1. rhombohedral yttrium oxyfluoride (R$\bar{3}$m), Y-site Pt: DD-RSH-CAM (remark: a further charge may be stable) lowest stable charge -3 e
2. luzonite Ga$_{0.75}$Al$_{0.25}$As (P$\bar{4}$3m), interstitial Ag atom, alloy with an ordered atomic arrangement: DD-RSH-CAM (remark: a lower state may be missing; the guest may have taken a host atom's site; this method missed its lab check) lowest stable charge -1 e
3. ordered In$_{0.5}$Al$_{0.5}$P (P$\bar{4}$m2), P-site F: DD-RSH-CAM (remark: a charge may not be stable; a further charge may be stable) lowest stable charge -2 e
4. Al$_{7}$BN$_{8}$ (Cm), B-site Co, alloy with an ordered atomic arrangement: DD-RSH-CAM (remark: a charge may not be stable; the carriers may be the host's own; this method missed its lab check) lowest stable charge -2 e